With DFT-r2SCAN, we obtain for Ti2Ni3Cu3 in R32 a ρph(300 K) along the best-conducting direction (r2SCAN, SOC-corrected where applicable) of 27.44 micro-ohm cm.
Calculations on Fe₂NiB in I4̄ with DFT-r2SCAN yield a magnetic moment per atom of 1.38 μB/atom.
With DFT-r2SCAN, we obtain for the (100) surface of Sm2Dy3Ge4 in P21/c a surface energy σ of 1.11 J/m^2.
Calculations on HgZn₃Te₄ in I4̄2m (temperature: 300) with r²SCAN+rVV10 yield a largest eigenvalue of κ_lat (r2SCAN, phonon BTE, T = 300 K) of 2.95 W m⁻¹ K⁻¹, a directionally averaged lattice thermal conductivity κl at room temperature for a monoisotopic composition (Peierls–Boltzmann equation, r2SCAN) of 2.86 W m⁻¹ K⁻¹, a four-phonon scattering fraction for heat-carrying modes at room temperature from the Boltzmann transport equation with r2SCAN of 23.1 %, a phonon mean free path at which the normalized cumulative κL reaches 0.5 (BTE with r2SCAN, T = 300 K) of 62.0 nm, a r2SCAN-BTE κl ∥ a at room temperature of 2.95 W m⁻¹ K⁻¹ and a lattice thermal cond. κ_latt ∥ b (T = 300 K, r2SCAN, Boltzmann eq.) of 2.95 W m⁻¹ K⁻¹.